First-principles data

- ScWN3 (R3c, no. 161), O substitutional on N, in equilibrium with the phases into which the crystal would decompose: r2SCAN with HSE06 band edges formation energy with Fermi level at valence band top (charge +1) -1.66 eV, formation energy with Fermi level at valence band top (charge 0) 0.78 eV
- CrAsTe4 (P2/m): r2SCAN+rVV10 formation energy -0.15 eV per atom